Calculations on CsRbMg4Hg4As6 in Fmmm with SG4 yield a volume per atom of 26.0 Å^3/atom. Calculations on orthorhombic CsH2AsO4 with SevenNet-l3i5 (machine-learned potential) yield a formation energy per atom of -1.37 eV per atom. With r²SCAN, we obtain for the (110) facet of NaLiZnSe2 in C2/m (7.6-Å-thick slab) a surface energy of 0.55 J/m2. With r2SCAN+rVV10, we obtain for Mo on the Ti site in Ti2Zn5Sn in Pbam (1/8 substitution) a DOS near E_F (about ±0.4 eV) of 0.359 states/eV per atom. Calculations on TiPSe in Immm with GGA-PBEsol (remark: without LO-TO splitting) yield a top zone-centre optical mode of 401 cm⁻¹. Calculations on Cs2CaCd2S4 in C2/m with HSE yield a volume per atom of 29.5 Å^3/atom. Calculations on Cr on the Mn site in FrMnF3 in Pm-3m (1/6 substitution) with r2SCAN+rVV10 yield a calculated largest energy gap near the Fermi level of 1.498 eV and a calculated electronic gap between occupied and empty levels of 1.498 eV. Calculations on Cs2ZnCdAs2 in P-4m2 with GGA-PBEsol yield a mass per unit volume of 5.627 g/cm^3, a mean distance to the closest neighbouring atom of 2.977 angstrom, an average nearest-neighbor distance around Cd (CN = 4) of 2.709 angstrom and an average nearest-neighbor distance around Zn (CN = 4) of 2.709 angstrom. Calculations on Y2IrNiAl in Imm2 with SevenNet-l3i5 (machine-learned potential) yield a bulk modulus B of 100 GPa. Calculations on Sr2Ag4In3Al in P-4m2 with r2SCAN+SOC yield a DOS near E_F (about ±0.4 eV) of 0.474 states/eV per atom. Calculations on the (110) surface of Ni4ZnAl3 in P4/mmm (10.1 Å film) with HSE12 yield a calculated energy band gap of 0.00 eV. Calculations on PtBiAs in P213 with TPSS (remark: doubtful: it includes the strain energy of another functional's geometry) yield a formation energy per atom of -0.29 eV per atom. Calculations on the (100) facet of CsBi2F7 in Cmmm (10.9-Å-thick slab) with HISS yield a calculated direct band gap of 5.436 eV. With SevenNet-l3i5 (machine-learned potential), we obtain for Zr4PdAg in P4/mmm a Voigt–Reuss–Hill shear modulus of 25.35 GPa, a Young's modulus E in the Hill approximation of 70.33 GPa, an elastic stiffness c11 of 135.8 GPa, an elastic stiffness c12 of 82.40 GPa, an elastic stiffness c13 of 93.36 GPa and an elastic stiffness c33 of 124.5 GPa. Calculations on Ba8Au2P in C2/m with r²SCAN yield a volume per atom of 50.1 Å^3/atom. With r²SCAN, we obtain for the (100) surface of ZrNi2Al5 in I4/mmm (6.0 Å film) a DOS near E_F (about ±0.2 eV) of 0.386 states/eV per atom. With HSE, we obtain for the (010) facet of Zr2Ru3PdSi3 in Amm2 (16.3-Å-thick slab) (remark: doubtful: it includes the strain energy of another functional's geometry) a surface energy of 2.49 J/m2. Calculations on Zr4NiAg in P4/mcc with PET-OMat-S (machine-learned potential) yield a volume per atom of 20.0 Å^3/atom. Calculations on GeSi3 in I-42d with HSE yield a lattice parameter a of 5.494 angstrom, a cell parameter along the c axis of 10.99 angstrom, a mass per unit volume of 3.142 g/cm^3, a mean distance to the closest neighbouring atom of 2.368 angstrom and a shortest distance between non-H atoms of 2.356 angstrom. With BLYP, we obtain for In on the Pb site (next to 2 S and 4 Te) in Pb6SSeTe4 in P1 (1/18 substitution) (remark: doubtful) a calculated largest energy gap near the Fermi level of 0.296 eV. With GGA-PBEsol, we obtain for the (100) facet of KO3I in P21/m (8.3-Å-thick slab) an E_vac − E_VBM of 6.31 eV. With PET-OMat-S+D3(BJ) (machine-learned potential), we obtain for the (100) surface of AgInSe2 in Pna21 (11.0 Å film) a surface energy of 0.42 J/m2. Calculations on LaY5P6 in C2/m with r²SCAN yield a formation energy per atom of -1.86 eV per atom. Calculations on a (110)-oriented slab of CaMgAuIn (thickness ≈ 12 Å, indices referred to the ordered cell, Cd substituted for the outermost In) with GGA-PBEsol yield a workfunction of 3.85 eV.